DFT results

Cs2IBr in Pmma, orthorhombic, periodic 4/4 multilayer by PBEsol => mean distance from Br to its 8 nearest neighbours 3.745 Å